Q: What does GGA-PBEsol give for TaNbC2 (P3m1)?
A: The lattice constant a is 3.145 Å, the lattice constant c is 15.39 Å, the density is 11.26 g/cm³ and the mean distance to the nearest neighbour is 2.216 Å.

Task: estimate the GGA-PBEsol result for PSbScTa (P-6m2) (under uniaxial strain of -1.2% in the [1-100] direction).
Answer: mean transverse strain 0.406 %